Computed values

[HSE06-D3(BJ)//r2SCAN+rVV10] F-covered monoclinic ZrO2(-111), 18.0 F atoms/nm², reaction Zr* + 4 F* + HI(g) → Zr vacancy + ZrF3I(g) + HF(g) at a top Zr atom (originally bonded to 6 F; already out on the surface, 6.4 Å from its lattice site), with surface reconstruction, 1.33 nm² surface cell (remark: r2SCAN+rVV10 missed its lab check on which materials etch; the surface has many rebuilt forms, and lower ones may exist; the surface is metastable, as it has a lower form): overall reaction energy per atom removed = 2.69 eV
[r2SCAN with semicore states] amorphous InZnO_x (In/Zn = 1/2), O atom (bonded to 2 In and 2 Zn at 2.04 to 2.28 Å), defect-free, melt-quenched sample 5 (remark: such values missed their lab check; a learned potential made the glass): quadrupole coupling C_Q of ¹⁷O = -2.78 MHz
[DD-PBE0 on HSE06 geometries] rock-salt MgO, complex formed by a Ga dopant on a Mg site and a Ti dopant on a Mg site, charge 0, spin 1/2, about C2v symmetry, nucleus: Mg with 6 O at 2.01 to 2.12 Å, 5.0 Å from the atom with the most spin, mean of 2 alike (remark: this charge is never the stable one; the isotropic part lacks core polarization): isotropic ²⁵Mg hyperfine coupling a = 0.88 MHz, axial ²⁵Mg hyperfine coupling b (A∥ = a + 2b) = -0.04 MHz
[binary-encounter-Bethe (BEB) theory on G0W0 levels//ωB97X-D3(BJ)] gaseous YBr3, name: yttrium tribromide (remark: not checked against measurements): total electron-impact ionization cross section at 12 eV = 0.850 Å², total electron-impact ionization cross section at 15 eV = 4.32 Å², total electron-impact ionization cross section at 20 eV = 8.83 Å², total electron-impact ionization cross section at 30 eV = 13.9 Å², total electron-impact ionization cross section at 50 eV = 17.1 Å², total electron-impact ionization cross section at 70 eV = 17.2 Å²
[r2SCAN] A-La2O3, complex formed by a N dopant on an O site and an Y dopant on a La site, charge -1, on the O site with 6 La at 2.73 Å, atom: N with 1 Y at 2.60 Å, 5 La at 2.64 to 2.79 Å and 6 O at 3.10 to 3.23 Å, part of the defect: Bader charge of N (ground state) = -1.84 e
[r2SCAN+rVV10] Mn-doped zinc-blende ZnO (16.7% of cations replaced), cell and ions relaxed to zero stress, single Zn40Mn8O48 SQS cell (remark: an electronic state is unsure): effective coordination number of Zn = 4.0, mean bond length of Zn = 1.968 Å, effective coordination number of Mn = 4.0, mean bond length of Mn = 2.031 Å, effective coordination number of O = 4.0, mean bond length of O = 1.977 Å
[HSE06 on r2SCAN geometries] amorphous In-Ga-Zn oxide (In:Ga:Zn = 1:3:2), In atom (bonded to 5 O; 3.84 Å from the defect) at interstitial H (charge -1; as a hydroxyl; nearest metals Zn at 2.7 Å, Ga at 2.7 Å, Ga at 2.9 Å, In at 2.9 Å and Ga at 3.2 Å) (remark: such values missed their lab check, which had only other elements; a learned potential made the glass; metals trap two of the electrons, and in HSE06 such forms are almost never as stable as charge +1): quadrupole coupling C_Q of ¹¹⁵In = 248 MHz
[HSE06] c-Si, complex formed by substitutional Bi and substitutional S, M_tot = 0 μ_B at q = +1, M_tot = 1 μ_B at q = 0 (remark: it has rearranged away from the named sites): mass-weighted displacement ΔQ between the charge states (+1/0) = 0.57 amu^½ Å, largest displacement of an atom between the charge states (+1/0) = 0.06 Å
[r2SCAN] ZrSiO4 (I41/amd), Ca on Zr's site: distance from the Ca atom to its nearest neighbour, O (charge 0) = 2.17 Å, displacement of the Ca atom from the lattice site (charge 0) = 0.20 Å, distance from the Ca atom to its nearest neighbour, O (charge -1) = 2.19 Å, displacement of the Ca atom from the lattice site (charge -1) = 0.08 Å, distance from the Ca atom to its nearest neighbour, O (charge -2) = 2.24 Å, displacement of the Ca atom from the lattice site (charge -2) = 0.00 Å
[optB86b-vdW on r2SCAN geometries] Mo2C (molybdenum carbide) (Pbcn, #60), vacancy-mediated migration of Cd, replacing molybdenum, paired with a molybdenum vacancy, with a < c < b (remark: not checked against measurements; activation energies built on it missed their lab check): migration barrier (in all three dimensions) = 3.11 eV, top of the highest hop in which the guest moves (above the lowest guest-vacancy pair) = 1.18 eV
[r2SCAN on r2SCAN+rVV10 geometries] bare C54-TiSi2(001), C atom (bonded to 3 H and N; C-N 1.45 Å; one of 4 alike) of intact adsorbed Sn(NMe2)4, coverage 0.64 per nm² (remark: the thin slab distorts; the surface is metastable, as it has a lower form; partly dissociated, with a bond stretched by over 18%; at best metastable, as a reacted form is lower): Bader charge of C (ground state) = 0.45 e, range of the initial-state C 1s shifts over the like atoms (highest less lowest) = 0.06 eV
[r2SCAN ΔSCF on r2SCAN+rVV10 geometries] bare Rh(111) slab, O atom (bonded to N) of intact adsorbed Co(CO)3(NO), surface coverage 1.01 nm⁻² (remark: not checked against measurements; at best metastable, as a reacted form is lower; a charge-transfer final state, so the main line may lie higher): core-level O 1s binding-energy shift (relative to O bonded to N in gaseous Co(CO)3(NO), after adding the adsorbate-free surface's work function) = -2.41 eV, final-state (screening) part of the O 1s shift (relative to O bonded to N in gaseous Co(CO)3(NO), after adding the adsorbate-free surface's work function) = -2.76 eV
[HSE06 ΔSCF] SiO2/4H-SiC(11-20) structure after nitridation, Si atom (bonded to 1 H at 1.75 Å and 4 C at 1.90 to 1.96 Å; bonded to the added H; 5.2 Å into the 4H-SiC from the interface) at interstitial H (charge -1; 3.8 Å into the 4H-SiC from the interface) in a stack (remark: atoms' shifts narrowly missed their lab check; one small model of the interface; the frozen core made Si's shifts 12% too large in test molecules): core-level Si 2p binding-energy shift (relative to the mean line inside the 4H-SiC without the defect) = -0.58 eV
[r2SCAN on HSE06 geometries] wurtzite AlN (P63mc, #186), Sn dopant on an Al site, charge 0, spin 1/2, about Cs symmetry, nucleus: Sn with 4 N at 2.10 to 2.16 Å, part of the defect and with the most spin (remark: this charge is never the stable one; the isotropic part lacks core polarization): isotropic ¹¹⁹Sn hyperfine coupling a = -11366 MHz, axial ¹¹⁹Sn hyperfine coupling b (A∥ = a + 2b) = -107 MHz
[r2SCAN+rVV10 on rescaled rev-vdW-DF2 geometries] Zn at one N site 0.8 Å deep in the N-terminated ε-TaN(10-11) slab, Zn shifts off the site during geometry optimization (remark: the same calculation in rev-vdW-DF2 missed its lab check on pure metals): substitution energy (Zn taken from solid Zn, N returned to gaseous NH3 minus 3/2 H2) = 1.64 eV, segregation energy (from the like site 4.8 Å deep, negative if this site is favored) = -6.10 eV
[ωB97M-V//ωB97X-D3(BJ)] gas-phase ligand-exchange reaction NbF5 + BBr3 → NbBrF4 + BBr2F (remark: not checked against measurements): reaction enthalpy at 298 K = -37.8 kJ/mol, Gibbs energy of reaction at 100 °C and 1 bar = -44.1 kJ/mol, Gibbs energy of reaction at 200 °C and 1 bar = -45.6 kJ/mol, Gibbs energy of reaction at 300 °C and 1 bar = -47.0 kJ/mol, Gibbs energy of reaction at 400 °C and 1 bar = -48.4 kJ/mol
[PBEsol ΔSCF on r2SCAN+rVV10 geometries] NH2/NH-terminated β-Si3N4(0001) with 6.0 NH2 nm⁻² and 6.0 NH nm⁻², C atom (in a molecule with no bond to the surface; bonded to 2 O and C) of intact adsorbed EtCOOH, surface coverage 0.67 nm⁻² (remark: not checked against measurements; less sure, as electrons probably drifted into a level that the hole pulls down): core-level C 1s binding-energy shift (relative to C bonded to 2 O and C in gaseous EtCOOH) = -2.34 eV
[r2SCAN+rVV10] lone Zr atom on a free-standing graphene sheet with a 555777-type double vacancy (remark: this method missed its lab check): energy relative to the free atom (at the transition state for passing through) = -0.07 eV, energy relative to bulk Zr (at the transition state for passing through) = 5.89 eV, energy relative to an adatom on the pristine sheet (at the transition state for passing through) = 1.80 eV
[ωB97M-V//ωB97X-D3(BJ)] gaseous Cu(allyl), name: (allyl)copper: Cu 4s share of the extra electron's orbital in the relaxed anion = 60 %, C 2p share of the extra electron's orbital in the relaxed anion = 16 %, Cu 3d share of the extra electron's orbital in the relaxed anion = 4 %, share of the extra electron's orbital in the relaxed anion that lies outside the free atoms' occupied shells = 16 %, root-mean-square radius of the extra electron's orbital in the relaxed anion = 2.7 Å
[RPBE] lone Au ad-atom on Ir(100) (remark: the same calculation in r2SCAN+rVV10 missed its lab check on barriers): hopping diffusion barrier in the easiest direction = 0.455 eV
[HSE06] zinc-blende SiGe (F-43m, #216), complex formed by a C dopant on a Si site and H in an interstitial position, ordered alloy, total magnetic moment 0 μB for q = +1 and 1 μB for q = 0 (remark: the same atoms are lower as another defect; such energies were too low in their lab check): vertical emission energy if radiative (electron capture at charge +1) = 0.83 eV, vertical photoionization energy (electron release from charge 0) = 1.05 eV, vertical photoionization energy (hole release from charge +1) = 0.27 eV
[PBEsol] amorphous InGaZnO4 with a surface OH density of 6.9 nm⁻², band of the torsion of OH bonded to Ga (one mode per cell) at the reacting site after the step O-HfCl3* + H2O → O-HfCl2(OH)* + HCl (earlier: HfCl4 binds at O-H and loses Cl as HCl), 1.2 nm² supercell (remark: such values missed their lab check in r2SCAN+rVV10; one small patch, and a learned potential made the glass; other bonds also changed, which the equation doesn't show; the product may have lower forms): harmonic wavenumber = 464 cm-1
[HSE06] Ga3AlP4 (P-43m), La on Al's site, an ordered alloy (remark: less sure for a partly filled d or f shell; a charge may not be stable): transition level above valence band (+1/0) = 0.09 eV, transition level below conduction band (+1/0) = 2.20 eV
[B2GP-PLYP-D3(BJ)//ωB97X-D3(BJ)] the gas-phase dissociative electron attachment e⁻ + Co(CO)2(NO)(PMe3) → Co(CO)(NO)(PMe3)⁻ + CO (remark: not checked against measurements): thermochemical threshold energy at 0 K = 1.03 eV
[r2SCAN+rVV10] clean copper (111) surface, reaction Ni(CO)4 → Ni(CO)3* + CO* (dissociative adsorption), surface cell area 0.88 nm²: zero-point correction to the activation barrier (from the adsorbed state) = -0.01 eV, zero-point correction to the transition-state energy (relative to the separated reactants) = -0.05 eV, zero-point correction to the adsorption energy before reaction = -0.04 eV, zero-point correction to the reaction energy (from the separated reactants to the product) = -0.05 eV
[PBEsol] Ni-Al compound NiAl (Pm-3m, #221), randomly distributed substitutional Ag on Al sites, Al-site fraction 6%, overall site fraction 2.8/100: density of states at the Fermi level = 0.43 states/(eV atom)
[PBEsol] Mo diffusion along the coincidence interface of Ir(111) with O-terminated α-quartz SiO2(0001), matched at 13:4 surface cells, rotated by 13.9°, SiO2 strained by -0.4% and -0.4% (remark: the same calculation in r2SCAN missed its lab check; an idealized interface): migration barrier of the pair of substitutional Mo and a vacancy on Ir sites (along [-101]) = 3.06 eV, migration barrier of the pair of substitutional Mo and a vacancy on Ir sites (along [1-21]) = 3.06 eV
[HSE06] monoclinic HfO2 (P21/c, #14), complex formed by a Lu dopant on a Hf site and an Y dopant on a Hf site, charge -1, spin 1/2, about C1 symmetry, nucleus: O with 3 Hf at 2.05 to 2.16 Å, 2.65 Å from the atom with the most spin (remark: this charge is never the stable one): isotropic ¹⁷O hyperfine coupling a = -15.7 MHz, axial ¹⁷O hyperfine coupling b (A∥ = a + 2b) = -14.3 MHz, quadrupole coupling eQVzz/h of ¹⁷O = -1.57 MHz, field-gradient asymmetry η = 0.71, net spin on the atom (in its Voronoi cell) = 0.083 electrons, net s spin on the atom (in its PAW sphere) = 0.003 electrons
[HSE06 ΔSCF on r2SCAN+rVV10 geometries] (10-10) surface of GaN with one NH2 group bound to each outermost gallium atom and one hydrogen atom to each outermost nitrogen atom, Ga atom (in CH5GaN; bonded to N and C, and to 2 N of the surface) of the adsorbed product of the step N-GaMe2* + NH3 → N-GaMe(NH2)* + CH4 (earlier: GaMe3 binds at N-H and loses Me as CH4), surface coverage 1.01 nm⁻² (remark: its lab check passed, but had no case like this; the product may have lower forms): core-level Ga 2p3/2 binding-energy shift (relative to the substrate's own line) = 0.05 eV
[PBEsol on r2SCAN geometries] HfC (hafnium carbide) (Fm-3m, #225), vacancy-mediated migration of Ga, on the Hf sublattice, in a pair with one Hf vacancy (remark: not checked against measurements; a lower resting form isn't counted): solute-vacancy binding energy (positive if they attract) = 1.68 eV
[r2SCAN molecular dynamics] Mo(110), with half a layer of O in threefold hollows (2×1), then modified (added F: 7.2 per nm²), recoil ejection of F from the surface, kick along the outward normal to the F atom, which has 3 F-Mo bonds to the surface and lies 0.02 Å below the highest atom, 1.12 nm² cell at 0 K (remark: this method missed its lab check on differences between elements' cohesive energies): threshold recoil energy = 5.11 eV, ratio of the threshold recoil energy to the frozen-atom removal energy = 1.05
[r2SCAN] •N≡Ga3 dangling bond with the N replaced by S, near the interface of Al2SiO5 on GaN(0001), 1.2 Å deep in GaN, interface 2, N-face (000-1) GaN/Al2SiO5 (remark: one site in one model; shallow levels aren't counted): stable charge across the gap of GaN = 0.00 e